[MS1] As2Ga3InN2 (Cmm2), oxygen dopant on a nitrogen site, substituted fraction x = 1/8 (remark: doubtful: it includes the strain energy of another functional's geometry): ΔE_sub = -2.94 eV
[DFT (PBEsol)] Ba3Ga2Pt7 (C2/m), gold dopant on a platinum site (6-fold site), substituted fraction x = 1/21: ΔE_sub = 0.18 eV
[SCAN+rVV10] scheelite-type O4VY (I41/a), indium dopant on a vanadium site, substituted fraction x = 1/4 (remark: doubtful: it includes the strain energy of another functional's geometry): ΔE_sub = 7.92 eV
[hybrid DFT (HSE06)] In3Pd2 (P-3m1), tin dopant on a palladium site, substituted fraction x = 1/12 (remark: doubtful): ΔE_sub = 2.42 eV